Computed values

Hf3O (space group R32) by GGA-PBEsol → density ρ 13.76 g/cm³, unit-cell parameter a 5.510 angstrom
GeGaBiSe (space group P3m1) by r2SCAN+D3(BJ) → density ρ 6.366 g/cm³, mean nearest-neighbor separation 2.511 angstrom, unit-cell parameter a 4.044 angstrom, c 7.925 angstrom, average distance from the Bi site to its 3 nearest neighbors 2.686 angstrom
Sc₅In₄Ge (space group P4/mmm) by r²SCAN → density ρ 5.803 g/cm³, mean nearest-neighbor separation 3.063 angstrom, unit-cell parameter a 3.209 angstrom, c 21.02 angstrom, average distance from the Ge site to its 12 nearest neighbors 3.005 angstrom
ZrCo₂Al (space group P4/mmm), P4/mmm order with 67% unlike pairs by GGA-PBEsol → density ρ 7.268 g/cm³, mean nearest-neighbor separation 2.598 angstrom
CaMg2AgSi (space group I4mm) by GGA-PBEsol → density ρ 3.428 g/cm³, mean nearest-neighbor separation 2.712 angstrom, unit-cell parameter a 4.290 angstrom, c 11.83 angstrom, average distance from the Ca site to its 16 nearest neighbors 3.466 angstrom
InCu2Sb (space group P21/m) by r²SCAN → density ρ 8.220 g/cm³, mean nearest-neighbor separation 2.578 angstrom, unit-cell parameter a 5.073 angstrom, b-axis length 4.113 angstrom, c 7.359 angstrom, lattice angle β of the conventional cell 106.9 degrees
La₂V₂C₃ (space group C2/m) by r²SCAN → density ρ 6.165 g/cm³, mean nearest-neighbor separation 2.168 angstrom, unit-cell parameter a 10.69 angstrom, b-axis length 3.660 angstrom, c 5.930 angstrom, lattice angle β of the conventional cell 105.2 degrees
Al₆Sn₅ (space group R-3c) by r²SCAN → density ρ 4.536 g/cm³, mean nearest-neighbor separation 2.715 angstrom, unit-cell parameter a 12.33 angstrom, c 12.61 angstrom, mean distance between the Sn site and its first-shell neighbors 2.785 angstrom
CaIn₂SnO₆ (space group R-3) by r²SCAN → density ρ 5.571 g/cm³, mean nearest-neighbor separation 2.129 angstrom, unit-cell parameter a 5.525 angstrom, c 16.39 angstrom, average distance from the Ca site to its 6 nearest neighbors 2.389 angstrom
InNi4 (space group Immm), spins alternating (010) planes by r²SCAN → density ρ 9.446 g/cm³, mean nearest-neighbor separation 2.457 angstrom
NbPt₃ (space group Pm-3m), -0.75% uniaxial strain along [001] by r²SCAN → density ρ 17.98 g/cm³, mean nearest-neighbor separation 2.803 angstrom, shortest Nb nearest-neighbour distance 2.803 angstrom, maximum first-shell bond length around niobium 2.818 angstrom, average lateral strain 0.289 %
Cd₂Al₂Se₃Te₂ (space group P-3m1) by HSE06+D3 → density ρ 5.206 g/cm³, mean nearest-neighbor separation 2.546 angstrom, unit-cell parameter a 4.111 angstrom, c 16.80 angstrom, average distance from the Cd site to its 6 nearest neighbors 2.819 angstrom
InB₃N₄ (space group Cm) by rev-vdW-DF2 → density ρ 4.117 g/cm³, mean nearest-neighbor separation 1.544 angstrom, unit-cell parameter a 6.589 angstrom, b-axis length 2.639 angstrom, c 9.706 angstrom, lattice angle β of the conventional cell 103.7 degrees
CuSn₂Te₃ (space group Immm) by r²SCAN → density ρ 6.831 g/cm³, mean nearest-neighbor separation 2.937 angstrom, unit-cell parameter a 4.234 angstrom, b-axis length 6.169 angstrom, c 12.73 angstrom, average distance from the Cu site to its 6 nearest neighbors 2.904 angstrom
AuGa (space group P21/m) by GGA-PBEsol → density ρ 12.88 g/cm³, mean nearest-neighbor separation 2.580 angstrom, unit-cell parameter a 3.624 angstrom, b-axis length 3.649 angstrom, c 5.206 angstrom, lattice angle β of the conventional cell 93.02 degrees
TaIrCo₄ (space group F-43m), -0.75% biaxial strain in the (001) plane by GGA-PBEsol → density ρ 14.32 g/cm³, mean nearest-neighbor separation 2.434 angstrom, shortest Co nearest-neighbour distance 2.295 angstrom, maximum first-shell bond length around cobalt 2.337 angstrom, strain perpendicular to the (001) plane 0.681 %
Mn₃As (space group P6₃22) by GGA-PBEsol (remark: not the ground state) → density ρ 7.074 g/cm³, mean nearest-neighbor separation 2.373 angstrom, unit-cell parameter a 5.596 angstrom, c 4.150 angstrom, average distance from the As site to its 6 nearest neighbors 2.373 angstrom
PtIrCu₂Al₆ (space group P3m1) by r²SCAN → density ρ 7.330 g/cm³, mean nearest-neighbor separation 2.483 angstrom, unit-cell parameter a 4.188 angstrom, c 10.09 angstrom, average distance from the Ir site to its 11 nearest neighbors 2.623 angstrom
PtSn (space group Pm-3m) by GGA-PBEsol → density ρ 14.14 g/cm³, mean nearest-neighbor separation 2.882 angstrom, unit-cell parameter a 3.328 angstrom, shortest Pt nearest-neighbor distance 2.882 angstrom [experiment: PtSn (niggliite, nickeline group, P63/mmc): density 13.18 g/cm³]
HfZrCN (space group P4mm) by r²SCAN → density ρ 9.993 g/cm³, mean nearest-neighbor separation 2.264 angstrom, unit-cell parameter a 3.258 angstrom, c 9.261 angstrom, average distance from the Hf site to its 6 nearest neighbors 2.298 angstrom
YCoAlGa (space group Cmc2₁) by r²SCAN → density ρ 5.843 g/cm³, mean nearest-neighbor separation 2.529 angstrom, unit-cell parameter a 3.985 angstrom, b-axis length 10.12 angstrom, c 6.892 angstrom, average distance from the Co site to its 9 nearest neighbors 2.619 angstrom
RhNiAl (space group Fmmm) by GGA-PBEsol → density ρ 7.064 g/cm³, mean nearest-neighbor separation 2.434 angstrom, unit-cell parameter a 5.250 angstrom, b-axis length 7.731 angstrom, c 8.738 angstrom, average distance from the Ni site to its 9 nearest neighbors 2.645 angstrom
Y₃Cu₂Au (space group P4/mmm) by GGA-PBEsol → density ρ 7.826 g/cm³, mean nearest-neighbor separation 2.994 angstrom, unit-cell parameter a 3.473 angstrom, c 10.39 angstrom, average distance from the Cu site to its 8 nearest neighbors 2.985 angstrom
Ti₂Co₄AgIr (space group P4/mmm) by r²SCAN → density ρ 10.46 g/cm³, mean nearest-neighbor separation 2.577 angstrom, unit-cell parameter a 3.754 angstrom, c 7.116 angstrom, average distance from the Ag site to its 12 nearest neighbors 2.621 angstrom